When Sn2TeI2 (Pnma, orthorhombic) is calculated with r2SCAN+rVV10, the volumetric mass density is 5.48 g/cm³, the E_hull (compound itself excluded from the hull) is 25 meV/atom and the cohesive energy E_c is 2.84 eV atom⁻¹.
We ran r2SCAN on Zr2TlB3 (P-3m1, trigonal) and found that its volumetric mass density is 8.45 g/cm³, its E_hull (compound itself excluded from the hull) is 64 meV/atom, its cohesive energy E_c is 6.11 eV atom⁻¹ and its electronic density of states at the Fermi level N(E_F) is 0.32 per eV per atom.
We ran r2SCAN on Ga2Ti5O3 (R3m, rhombohedral) and found that its volumetric mass density is 5.38 g/cm³, its cohesive energy E_c is 5.43 eV atom⁻¹ and its electronic density of states at the Fermi level N(E_F) is 0.298 per eV per atom.
We ran r2SCAN+rVV10 on SrSnO2 (Pmmn, orthorhombic) and found that its volumetric mass density is 4.82 g/cm³, its E_hull (compound itself excluded from the hull) is 187 meV/atom and its cohesive energy E_c is 4.97 eV atom⁻¹.
When CuTcO4 (I-4, tetragonal) is calculated with r2SCAN, the volumetric mass density is 3.03 g/cm³ and the cohesive energy E_c is 4.84 eV atom⁻¹.
We ran r2SCAN+rVV10 on SiOS (C2) and found that its volumetric mass density is 2.09 g/cm³, its E_hull (compound itself excluded from the hull) is 78 meV/atom and its cohesive energy E_c is 5.41 eV atom⁻¹.
When Mg2Sb4SiBr8 (P3m1) is calculated with r2SCAN+rVV10, the volumetric mass density is 4.14 g/cm³ and the cohesive energy E_c is 3.04 eV atom⁻¹.
We ran r2SCAN+rVV10 on Cs2Th2As3 (R-3m, rhombohedral) and found that its volumetric mass density is 5.70 g/cm³, its E_hull (compound itself excluded from the hull) is 6 meV/atom, its cohesive energy E_c is 4.48 eV atom⁻¹ and its electronic density of states at the Fermi level N(E_F) is 0.33 per eV per atom.
We ran r2SCAN on ordered AuGa0.5Al1.5 (Pn-3m, cubic) and found that its volumetric mass density is 8.28 g/cm³, its E_hull (compound itself excluded from the hull) is 2 meV/atom, its cohesive energy E_c is 3.83 eV atom⁻¹ and its electronic density of states at the Fermi level N(E_F) is 0.29 per eV per atom.
When ErCu2Al3 (P6/mmm) is calculated with r2SCAN, the volumetric mass density is 6.43 g/cm³, the E_hull (compound itself excluded from the hull) is -5 meV/atom and the electronic density of states at the Fermi level N(E_F) is 0.23 per eV per atom.
We ran r2SCAN on chalcopyrite CaGeN2 and found that its volumetric mass density is 4.45 g/cm³ and its cohesive energy E_c is 4.68 eV atom⁻¹.
When Ba3BiO5 (P21, monoclinic) is calculated with r2SCAN+rVV10, the volumetric mass density is 6.62 g/cm³, the E_hull (compound itself excluded from the hull) is 34 meV/atom and the cohesive energy E_c is 4.97 eV atom⁻¹.
When Sc4Al2O9 (P-3c1, trigonal) is calculated with r2SCAN, the volumetric mass density is 3.96 g/cm³, the E_hull (compound itself excluded from the hull) is 80 meV/atom and the cohesive energy E_c is 6.84 eV atom⁻¹.
We ran r2SCAN on NiTa3S6 (P6322, hexagonal) and found that its volumetric mass density is 7.61 g/cm³, its E_hull (compound itself excluded from the hull) is -10 meV/atom, its cohesive energy E_c is 5.78 eV atom⁻¹ and its electronic density of states at the Fermi level N(E_F) is 0.25 per eV per atom.
When barium metaniobate (C2/m, monoclinic) is calculated with r2SCAN, the volumetric mass density is 4.93 g/cm³, the E_hull (compound itself excluded from the hull) is 37 meV/atom and the cohesive energy E_c is 6.63 eV atom⁻¹. Experiment gives BaNb2O6 (orthorhombic) a density of 5.44 g/cm³ (298 K).
We ran r2SCAN on TlIn3Ge4O14 (R-3m) and found that its volumetric mass density is 7.54 g/cm³, its E_hull (compound itself excluded from the hull) is 1 meV/atom and its cohesive energy E_c is 4.65 eV atom⁻¹.